At the r2SCAN level, Ga6 Mo1 Nb1 in P4/mmm, #123 shows a crystal density of 8.209 g/cm^3, a mean nearest-neighbor separation of 2.678 Å, a lattice constant a of 3.788 Å, a c lattice constant of 8.560 Å and an average Ga-site bond length (12 nearest neighbors) of 2.798 Å.
At the r²SCAN+SOC level, Sc3Au2Zn4 in C2/m shows a density of states N(E) averaged over approximately EF ± 0.2 eV of 0.493 states/eV per atom.
According to WC, Mg8 Se1 Te7 in Fmm2, #42 (+0.75% (100) biaxial strain) has a CBM effective mass of 0.17 mₑ.
At the r2SCAN level, Co1 F6 Sc1 in R3̄, #148 (lattice fixed to that of TlCoF₆) shows a spin polarisation in the vicinity of the Fermi level of -100 % and a maximum local spin moment of 3.253 μB.
At the MEAM (force field) level, Fe3Co2Ni7 in C2 (-2% biaxial strain in the (001) plane) shows an E_strain of 11.64 meV/atom and a mean in-plane stress (negative in compression) of -8.730 GPa.
At the rMS-RPBEl level, V4CrCo3 in P4/mmm shows a net magnetic moment μ of 0.6 Bohr magnetons per atom.
At the LDA level, Fe1 Mn1 Ni5 Pt1 in Amm2, #38 (lattice fixed to that of MnFeCoNi₅) shows a net magnetic moment μ of 1.1 Bohr magnetons per atom.
According to PBEsol+DMFT, Co2 Fe5 in C2/m, #12 has a largest long-lived d-shell local moment in the paramagnetic state of 2.000 μB and a maximum instantaneous local moment of a d shell of 2.451 μB.